DFT results

Task: estimate the ωB97M-V//ωB97X-D3(BJ) result for gaseous FeO(OH) (name: hydroxooxoiron).
Answer: iron 3d content of the orbital containing the added electron in the relaxed negative ion 99 % and excess-electron orbital RMS radius (optimised anion) 0.8 Å

Q: What does ωB97X-D3(BJ) give for gaseous SnMe3(SiH3) (name: trimethyl(silyl)tin)?
A: The q_Hirshfeld(Sn) is 0.41 e, the sum of Hirshfeld atomic charges within each CH3 ligand is -0.12 e and the summed Hirshfeld charge of the atoms in the silyl ligand is -0.06 e.

Task: estimate the HISS result for Mn on the Hf site (Mn_{Hf}) in ordered Hf0.5Zr0.5O2 (space group Pc) (net spin 2 μB at charge +1 and 3 μB at charge 0) (remark: the spin is unsure; may be a broken-symmetry spin state; the host also self-traps holes; from an extrapolated curve; such barriers missed their lab check, and real ones can be far lower).
Answer: classical h⁺ capture barrier (CCD curve crossing, q_initial = 0) 0.00 eV

Task: estimate the PBEsol + Boltzmann transport result for L12 NbRu3 (remark: the same calculation in r2SCAN missed its lab check; the mean free path is too short for Boltzmann transport to be reliable).
Answer: intrinsic (phonon-limited) resistivity ρ at 295 K 11.9 μΩ·cm, intrinsic (phonon-limited) resistivity ρ at 373 K 15.4 μΩ·cm and intrinsic (phonon-limited) resistivity ρ at 673 K 28.8 μΩ·cm

Task: estimate the LDA result for HfO2 in the tetragonal P42/nmc phase (clamped to the polar phase's (111) plane at -1% biaxial strain, in its own lowest orientation) (remark: not checked against measurements).
Answer: shortest axis of the pseudocubic unit cell 4.989 Å, second-longest pseudocubic lattice parameter 4.991 Å and longest pseudocubic lattice parameter 5.106 Å

Q: What does RPBE ΔSCF on r²SCAN+rVV10 geometries give for a Br atom (bonded to 3 Rh of the surface; one of 3 alike) of reacted SiBr4 (split into BrSi (on Rh) and 3 × Br (on Rh)) on clean Rh(111) (coverage 1.01 per nm²) (remark: not checked against measurements; other products may be lower)?
A: The BE(Br 3d5/2) + Φ(adsorbate-free surface) − BE(Br 3d5/2, Br bonded to Si in SiBr4 gas) is -2.34 eV.

Task: estimate the HSE result for a vacant B site (Vac_{B}) in BN (space group F-43m) (charge 0, spin 3/2, about Td symmetry, nucleus: N with 3 B at 1.52 Å, with the most spin, mean of 4 alike).
Answer: ¹⁴N principal hyperfine coupling constant (smallest in magnitude) 7.00 MHz, ¹⁴N principal hyperfine coupling constant (middle by magnitude) 7.00 MHz, largest-magnitude principal component of the nitrogen-14 hyperfine interaction 39.3 MHz and core contribution to A_iso(¹⁴N) -10.8 MHz

Task: estimate the RPBE//r²SCAN+rVV10 result for the removal of one surface atom as SiHCl2(g) on Si(100)-(2×1):H (one H on each dimer atom) after adsorbing 2.5 HCl per nm² (1.18 nm² cell) (remark: not checked against measurements; a rebuilt layer, which a real surface needn't reach; an upper bound).
Answer: minimum removal energy over the sites sampled, any ligands coming from the surface 2.45 eV

Q: What does r²SCAN+rVV10 give for tetragonal (P42/nmc) ZrO2 co-doped with Al on 12.5% and Ge on 6.25% of the cation sites, with compensating vacancies on 3.12% of the O sites (stress-free, one quasi-random Zr26Al4Ge2O62 cell) (remark: the tetragonal cell is distorted, and is tetragonal only on average)?
A: The ECN(O) is 2.9 and the average bond distance of O to its bonded neighbors is 2.058 Å.

Q: What does GGA-PBEsol give for Hf0.5Zr0.5O2 (polar orthorhombic, Pca2_1) co-doped with Gd on 3.12% and Sc on 3.12% of cation sites, with charge-compensating vacancies on 1.56% of the O sublattice (stress-free, one quasi-random Hf15Zr15GdScO63 cell, single domain, axis 1 the long one and 3 along the polarization as counted from fluorite) (remark: not checked against measurements)?
A: The stiffness matrix element C44 is 81 GPa, the stiffness matrix element C55 is 78 GPa and the stiffness matrix element C66 is 112 GPa.

Task: estimate the rev-vdW-DF2 result for the reaction RuCl(CO)* → RuCl* + CO* on Al-terminated RuAl(100) precovered with 5.6 C per nm² (1.07 nm² cell) (remark: this method puts whole depositions too far uphill; the surface itself rearranges; the layer rearranges into a higher form than its reference, and a lower one may exist).
Answer: ΔE_r (each adsorbed species calculated separately) 0.28 eV

Task: estimate the r²SCAN on r²SCAN+rVV10 geometries result for a C atom (bonded to 3 H and Al; C-Al 1.99 Å; one of 2 alike) of intact adsorbed AlMe3 on hydroxylated α-cristobalite SiO2(101) (single silanols, 4.9 OH/nm²) (coverage 0.61 per nm²).
Answer: Q_Bader of C (ground state) -0.58 e, final-state Bader charge of C, including the core-hole charge -1.32 e and extra electrons in the adsorbate's Bader volumes with the core hole relative to the ground state (overestimate of charge transfer) 0.07

Task: estimate the r²SCAN result for Ge on the Si site (Ge_{Si}) in 4H-SiC (space group P63mc) (in its lowest form at each charge) (remark: not checked against measurements).
Answer: relaxation volume of the defect with charge 0 3.0 Å³, dE_f/dε for biaxial strain in the (001) plane, tension positive, q = 0 -78 meV/% and strain derivative of the defect formation energy under uniaxial tension along [100], charge state 0 -31 meV/%

Task: estimate the HSE06 on r²SCAN geometries result for bismuth-doped SnO2 (space group P42/mnm) with 4.17% of the tin substituted (1.1×10²¹ dopant atoms/cm³) (periodic array of neutral dopants, at the undoped r2SCAN lattice, no spin-orbit coupling) (remark: not checked against measurements).
Answer: calculated band gap of the pristine host 2.828 eV and calculated energy gap between the highest occupied and lowest unoccupied bands of the doped cell on the k-point mesh 0.400 eV

Task: estimate the HSE result for S on the O site (S_{O}) in bixbyite In2O3 (in its lowest form at each charge) (remark: not checked against measurements).
Answer: transition level ε(0/2+) measured from the VBM 1.55 eV, pressure coefficient of the (+2/0) transition level relative to the valence band maximum -5 meV/GPa and d(E_C − E_T)/dp, +2/0 level 42 meV/GPa

Q: What does RPBE give for Al at the (20-21)[1-210] symmetric tilt grain boundary in hcp Ru (1.39 solute atoms per nm²) (remark: the same calculation in r2SCAN missed its lab check)?
A: The lowest segregation energy E_seg,min with respect to the most stable solute site in bulk Ru (negative if bound) is -0.57 eV.